At the r2SCAN+rVV10 level, monolayer SnGeSSe adopting the SnS structure, with Ge and S located above Sn and Se (lowest-energy 2×2 search result, polar form's cell, space group P1) (remark: not checked against measurements; only roughly relaxed, and may have returned to the polar or another known form) shows an energy relative to the polar form of 10.00 meV per 4-atom cell, a magnitude of the electrostatic potential step across it of 0.41 V and a thickness between its outer atomic planes of 3.26 Å.